DFT results

With PBEsol, we obtain for In2B2AsBi3 (C2, #5) a minimum optical phonon frequency ω_min at the Γ point (imaginary modes negative) of 35.04 1/cm.
Calculations on Cu3Hg2In3Te8 (P-4) with PBEsol yield a minimum optical phonon frequency ω_min at the Γ point (imaginary modes negative) of 24.12 1/cm.
Calculations on Cd3BeS2Se2 (R3m) with HSE06 yield a minimum optical phonon frequency ω_min at the Γ point (imaginary modes negative) of 30.71 1/cm.
With r2SCAN, we obtain for SrPbZnO2ICl (Cm) a minimum optical phonon frequency ω_min at the Γ point (imaginary modes negative) of 54.65 1/cm.